Simulation summary

crystal; space group; method; formation energy from the elements [eV/atom]
MnTi2F9; P-3m1; r2SCAN; -3.48
MnZr2O5; Cmcm; r2SCAN+U; -3.33